Q: What does r²SCAN give for SrMoGeO<sub>5</sub> (C2/c)?
A: The maximum site-projected spin moment is 1.206 μ_B.

Q: What does r²SCAN give for Rb<sub>3</sub>TlLa<sub>2</sub>In<sub>2</sub>O<sub>8</sub> (C2/m)?
A: The harmonic mean of the directional hole effective masses is 0.898 mₑ.

Q: What does vdW-DF-cx give for a (11-20) film of LaNiSi2 (about 8 Å thick (on the ordered crystal's own axes), with Y for the outermost La)?
A: The density of electronic states g(E) within roughly 0.2 eV on either side of the Fermi level is 0.433 states/eV per atom.

Task: estimate the r²SCAN result for the (10-10) surface of Ca3PdAl3Ge2 (P-62m) (18.0 Å film).
Answer: specific surface energy 1.10 J/m2

Q: What does HSE06 give for La<sub>2</sub>Ir<sub>2</sub>Pt<sub>4</sub>Zn (C2/m)?
A: The density of electronic states g(E) within roughly 0.4 eV on either side of the Fermi level is 0.498 states/eV per atom.

Task: estimate the LDA result for Sb replacing Mn in MnSe (P4/nmm) (1/16 substitution) (remark: doubtful: it includes the strain energy of another functional's geometry).
Answer: substitutional energy 2.43 eV

Task: estimate the OFR2 result for In4Ga3Te6Se (P-1).
Answer: density of electronic states g(E) within roughly 0.4 eV on either side of the Fermi level 0.443 states/eV per atom

Q: What does optB88-vdW give for YScMn<sub>2</sub>CSi<sub>2</sub> (Cm)?
A: The density of electronic states g(E) within roughly 0.2 eV on either side of the Fermi level is 0.627 states/eV per atom, the DOS spin polarization near E<sub>F</sub> is 22.64 % and the maximum site-projected spin moment is 0.990 μ_B.

Task: estimate the optB86b-vdW result for HfZr2PtTe8 (P3m1).
Answer: density of electronic states g(E) within roughly 0.4 eV on either side of the Fermi level 0.286 states/eV per atom

Task: estimate the r²SCAN result for a SrSiAs<sub>2</sub>(110) slab (I-42d) (slab thickness = 5.0 Å).
Answer: valence band maximum below the vacuum level 4.55 eV

Q: What does HSE06 give for a neutral B interstitial in ScV<sub>2</sub>B<sub>6</sub> (P6/mmm) (27-atom supercell, elemental reference states) (remark: doubtful: it includes the strain energy of another functional's geometry)?
A: The formation enthalpy is 3.57 eV.

Q: What does LDA give for a VPd<sub>3</sub>(0001) slab (P6<sub>3</sub>/mmc) (slab thickness = 8.8 Å)?
A: The density of electronic states g(E) within roughly 0.2 eV on either side of the Fermi level is 0.905 states/eV per atom, the DOS spin polarization near E<sub>F</sub> is 56.08 % and the maximum site-projected spin moment is 1.706 μ_B.

Task: estimate the PBEsol result for AgAu<sub>3</sub>Ga<sub>4</sub>O<sub>8</sub> (R-3m).
Answer: formation energy -1.25 eV per atom

Task: estimate the PBEsol result for the (11-20) surface of Sc4GaAlN2 (P-6m2) (4.8 Å film).
Answer: specific surface energy 1.71 J/m2

Task: estimate the LDA result for Ni substituting for Al in γ-TiAl (P4/mmm) (1 in 16).
Answer: density of electronic states g(E) within roughly 0.4 eV on either side of the Fermi level 0.945 states/eV per atom

Task: estimate the HSE06 result for a neutral S-site vacancy (site 3 of 8) in Cd<sub>3</sub>Hg<sub>2</sub>Zn<sub>3</sub>S<sub>8</sub> (P3m1) (48-atom supercell, elemental reference states) (remark: doubtful: it includes the strain energy of another functional's geometry).
Answer: formation enthalpy 1.38 eV

Task: estimate the LDA result for an ordered In<sub>0.5</sub>Al<sub>0.5</sub>Se(001) slab (C2/c) (slab thickness = 22.1 Å) (remark: doubtful: it includes the strain energy of another functional's geometry).
Answer: specific surface energy 0.53 J/m2

Q: What does SCAN+rVV10 give for a neutral O-site vacancy (site 5 of 8) in ordered Sn<sub>0.75</sub>Ge<sub>0.25</sub>O<sub>2</sub> (Cm) (36-atom supercell, elemental reference states) (remark: doubtful: it includes the strain energy of another functional's geometry)?
A: The formation enthalpy is 4.18 eV.

Q: What does r²SCAN give for Cu<sub>2</sub>PbS<sub>2</sub>Se (Cm)?
A: The density of electronic states g(E) within roughly 0.4 eV on either side of the Fermi level is 0.582 states/eV per atom.

Q: What does r²SCAN+SOC give for the (001) surface of HfNbSn (I4/mmm) (15.2 Å film) (remark: doubtful: it includes the strain energy of another functional's geometry)?
A: The specific surface energy is 1.20 J/m2.

Q: What does WC give for a nanosheet of ZrSnSe<sub>4</sub> (C2/m) (layer count 2)?
A: The work function Φ is 5.94 eV.

Task: estimate the HSEsol result for RbAgO<sub>2</sub> (Cmcm).
Answer: theoretical max. energy gap near E<sub>F</sub> 2.877 eV and theoretical highest occupied to lowest unoccupied eigenvalue gap 2.877 eV

Task: estimate the PBEsol result for a Rh<sub>2</sub>InP(100) slab (Pmmn) (slab thickness = 3.5 Å).
Answer: work function Φ 4.52 eV

Task: estimate the r²SCAN result for a neutral Mn-on-Ti antisite in Ti<sub>2</sub>MnFe (Fm-3m) (32-atom supercell, elemental reference states) (remark: doubtful).
Answer: formation enthalpy 1.26 eV